| Crystal | Symmetry | System | Theory | Remark | Result |
|---|---|---|---|---|---|
| V-Ni-Bi compound VNi$_2$Bi | I4/mmm, No. 139 | - | r²SCAN | - | mass density 8.89 g/cc; atomization energy per atom 4.11 eV/atom; N(E$_F$) 0.668 per eV per atom |
| Ti$_4$B$_2$O$_{11}$ | P2/c, No. 13 | - | the study of doping limits (r2SCAN, against HSE06's band edges) | - | VBM-referenced Fermi energy at the hole-doping limit 1.93 eV; E$_{CBM}$ − E$_{pin}$ for n-type doping -0.34 eV |
| BeSc$_2$SiO$_6$ | P2$_1$/c, No. 14 | - | r²SCAN | - | volume 8.6 Å³ per atom |
| La-Ni-Ru compound LaNiRu | Imma, No. 74 | (101) surface, no spin | GGA-PBEsol | - | specific surface energy 1.48 J/m² |
| Ga$_3$SbS$_6$ | R3, No. 146 | - | r2SCAN+rVV10 | - | mass density 3.56 g/cc; energy above the lowest-energy combination of other phases 88 meV per atom; atomization energy per atom 3.62 eV/atom |
| Ru-Ir-Ga compound RuIrGa$_3$ | I4mm, No. 107 | (110) surface | r²SCAN | - | work function 4.84 eV |
| Na3Sc8Zr3S16 | P63/mmc | - | r²SCAN | - | formation energy per atom -1.99 eV/atom |
| MgHg2CdGe2Si2P8 | P-4 | - | DD-RSH-CAM with spin-orbit coupling | - | calculated bandgap energy 2.01 eV |
| Mg$_2$SnSiP$_4$ | Pc, No. 7 | - | r2SCAN+rVV10 | - | modulus of rigidity (G) 32 GPa; Young's modulus (Y) 84 GPa |
| Li$_2$CdSiS$_4$ | C2, No. 5 | - | r²SCAN | - | formation energy per atom -1.10 eV/atom |
| Be$_2$AlSbTe$_2$ | Imm2, No. 44 | - | r2SCAN+rVV10 | - | mass density 4.74 g/cc; energy above the lowest-energy combination of other phases 52 meV per atom; atomization energy per atom 3.55 eV/atom |
| Ag3Ge5As4P2 | I-42m | - | r²SCAN | - | mass density 5.84 g/cc; energy above the lowest-energy combination of other phases 17 meV per atom; atomization energy per atom 3.34 eV/atom |
| HfZnGa5P7 | C222 | (101) surface | r²SCAN | on (101), C next to Hf, H to P | r2SCAN dissociative adsorption energy of CH$_4$ (adjacent fragments) -0.86 eV |
| LiCaZnAlO$_4$ | I-4, No. 82 | - | HSE06 | - | calculated bandgap energy 5.02 eV |
| sodium bismuth telluride Na$_5$Bi$_6$Te$_{12}$ | P-3m1, No. 164 | - | r2SCAN+rVV10 | - | mass density 6.42 g/cc; energy above the lowest-energy combination of other phases 27 meV per atom; atomization energy per atom 2.78 eV/atom; N(E$_F$) 0.25 per eV per atom |
| strontium gold rhenium oxide Sr$_2$AuReO$_6$ | P2$_1$/c, No. 14 | - | r²SCAN | - | mass density 6.71 g/cc; energy above the lowest-energy combination of other phases 107 meV per atom; atomization energy per atom 5.30 eV/atom |
| chromium molybdenum oxide CrMoO$_4$ | C2/m, No. 12 | - | r2SCAN+U | - | net magnetization 0.00 μB per atom |
| Ga$_3$Al$_2$O$_6$(AsO$_4$) | R-3, No. 148 | - | r2SCAN+rVV10, averaged at 300 K | - | mean hole effective mass m$_h$* 6.11 m_0 |
| BaSc$_8$As$_4$Se$_6$ | P2$_1$/m, No. 11 | - | r²SCAN | - | net magnetization 0.00 μB per atom |
| potassium scandium oxide KSc$_3$O$_5$ | Pnma, No. 62 | - | r2SCAN+rVV10 | - | volume 13.6 Å³ per atom |
| Pt-Zn compound Pt$_7$Zn | Fm-3m, No. 225 | (110) surface | r²SCAN | - | specific surface energy 1.90 J/m² |
| alpha-NiMoO$_4$ | - | (110) surface | r2SCAN+U+rVV10 | about 1.2 eV less on a face of like energy | IE (semilocal DFT) 7.96 eV; E$_{vac}$ − E$_{CBM}$ (semilocal DFT) 4.86 eV |
| Cs$_2$(N$_3$)I | P4/mbm, No. 127 | C incorporated on the N sublattice (CN) | r2SCAN+rVV10, against HSE06's band edges | - | donor transition level below the conduction band minimum 4.81 eV; acceptor transition level relative to the valence band maximum 2.10 eV; deepest defect transition level, from the nearer of the VBM and CBM 2.10 eV; acceptor-related emission peak energy 2.52 eV; classical capture barrier height in the configuration coordinate diagram 2.38 eV |
| NaNi2AlO6 | P2/m | - | r2SCAN+U+rVV10 | - | mass density 4.02 g/cc; energy above the lowest-energy combination of other phases 57 meV per atom |